Calculated properties

compound, system, method, remark, result
otherwise bare AlAs(110) surface, "reaction AsH3(g) + Cl* → AsH2* + HCl(g) (exchange with a surface group; the molecule's H atom bonds to the surface group's Cl atom, and the rest of the molecule stays on the surface) at a surface Al atom, a neighbouring As is H-terminated, 1.36 nm² supercell", r²SCAN+rVV10, the saddle may be that of another motion, zero-point correction to the activation barrier (from the adsorbed state) -0.04 eV; zero-point correction to the transition-state energy (relative to the separated reactants) 0.02 eV
non-crystalline SiO2 with 4.1 surface OH per nm², "reaction O-H* + O-Mn(C5H5)* → (O)2Mn* + CpH (later ligand exchange; following O-H* + MnCp2 → O-Mn(C5H5)* + CpH; the grafted Mn is bonded to one O and one OH of the surface), 1.45 nm² supercell", r²SCAN+rVV10, one patch of a glass that a learned potential made, zero-point correction to the activation barrier -0.13 eV; zero-point correction to the reaction energy (to the separated products) -0.04 eV
H-covered Si(110) with one adatom bound to each topmost Si, "etch step (*Si)Si(OH)3 + H2O2(g) → *Si(OH) + Si(OH)4(g) (H2O2 breaking the last Si-Si back bond; once the site has reacted with 2 H2O), cell area 1.25 nm²", r²SCAN+rVV10, -, zero-point correction to the activation barrier (from the adsorbed state) -0.03 eV; zero-point correction to the transition-state energy (relative to the separated reactants) 0.04 eV; zero-point correction to the adsorption energy before reaction 0.08 eV
bare GaAs(110) slab, "etch step *GaF + F2(g) → *GaF-F + F (on 1 As), where F is shared with Ga (F2 splitting its F-F bond; once the site has reacted with 1 F2), cell area 1.35 nm²", r²SCAN+rVV10, the molecule first splits at other atoms; the saddle covers only a later part of the step, zero-point correction to the activation barrier (from the start of the path) -0.01 eV; zero-point correction to the transition-state energy (relative to the separated reactants) 0.03 eV